crystal & space group & system & method & low-frequency dielectric constant \\
\hline
NaSrCaInBr$_6$ & R3 & in the unit cell of NaCaCdInBr$_6$ & r²SCAN & 7.9 \\